First-principles data

Ru(0001) (clean surface), reaction [S]* + Ru(tmm)(CO)3 → [S]Ru(tmm)(CO)2* + CO (Ru(tmm)(CO)3 = tricarbonyl(trimethylenemethane)ruthenium) at a full inhibitor layer of benzenethiol (bound by PhSH → C6H5* + S* + ½ H2; 1.9 per nm²), 1.57 nm² cell by r2SCAN+rVV10 (remark: an unconfirmed saddle) -> atoms-in-molecules (AIM) charge of the reacting S atom at the transition state -0.57 e, atoms-in-molecules (AIM) charge of the reacting Ru atom at the transition state 0.85 e, atoms-in-molecules (AIM) charge of the reacting C atom at the transition state 1.11 e
Cu(111) (clean surface), reaction [C6H5S]* + RuO4 → [C6H5S]ORuO3* at a full inhibitor layer of benzenethiol (bound by PhSH → C6H5S* + ½ H2; 5.4 per nm²), less one molecule per cell,, 1.48 nm² cell by r2SCAN+rVV10 -> atoms-in-molecules (AIM) charge of the reacting S atom at the transition state -0.07 e, atoms-in-molecules (AIM) charge of the reacting O atom at the transition state -0.81 e
W(110) (clean surface), reaction C2H5S* → C2H4 + SH* at a full inhibitor layer of diethyl sulfide (bound by Et2S → C2H5S* + C2H5*; 2.7 per nm²), 1.48 nm² cell by r2SCAN+rVV10 -> atoms-in-molecules (AIM) charge of the reacting S atom at the transition state -0.88 e, atoms-in-molecules (AIM) charge of the reacting H atom at the transition state 0.12 e